First-principles data

## PbGe3S4, sheet
SevenNet-l3i5 (machine-learned potential) results
remark: doubtful: the cell and its end members may not have kept one structure
mixing enthalpy ΔH_mix with respect to PbS and GeS in the same 2D structure: 21.33 meV/atom

## Mg2AuCu3 in #166, under -0.75% of biaxial strain in the (0001) plane ({111} on the underlying cubic axes)
DFT (PBE) results
length of lattice vector a: 4.961 angstrom
c-axis length: 13.14 angstrom

## Pt4SSe7, substitutional Fe impurity at the Pt site (site 1 of 3) in a sheet, 1 in 8
DFT (PBEsol) results
net spin magnetisation per cell: 1.999 μ_B
maximum local spin moment: 1.829 μ_B

## Te2Se in #5, (100) surface plane, 18.0 Å film
LDA+SOC results
CBM depth below vacuum: 4.45 eV

## Mo4SSeTe6 in #156, neutral Mo-site vacancy (site 2 of 4), 36-atom cell
rev-vdW-DF2 results
net spin magnetisation per cell: 0.100 μ_B
maximum local spin moment: 0.009 μ_B

## TaVO5 in #11, (010) surface plane, 5.6 Å film
PET-MAD-S 1.6 (machine-learned potential) results
surface energy per unit area: 0.57 J/m²

## AuSn2 in #61, neutral Sn-on-Au antisite defect, 24-atom cell, Sn-rich
MACE-MPA-0 (machine-learned potential) results
E_f: 0.41 eV

## α-TiBr3, 2D slab, 2 layers
DFT (r2SCAN) results
remark: doubtful: the run may have ended in a false, metastable or unconverged electronic or spin state
WF: 5.23 eV